DFT results

Within ωB97X-D3(BJ), the gas-phase protolysis Ir(acac)3 + HI → Ir(acac)2I + Hacac (Hacac: acetylacetone (enol), acac: acetylacetonate) is found to have a length of the reacting Ir–O bond in the first reactant of 2.01 Å, a Mayer bond order of the reacting Ir-O bond in the first reactant of 1.12, an Ir partial charge in the first reactant (Hirshfeld scheme) of 0.36 e, a H–I bond length (reacting bond, second reactant) of 1.61 Å and a MBO(H–I) for the reacting bond in the second reactant of 0.99.